Simulation summary

EAM (force field) predicts that Fe2 Ta1 Ti5 in P-4m2 (remark: doubtful: the cell and its end members may not have kept one structure) has a ΔE<sub>mix</sub> vs. Pm-3n Ta<sub>3</sub>Fe and Pm-3n Ti<sub>3</sub>Fe of 47.16 meV per atom.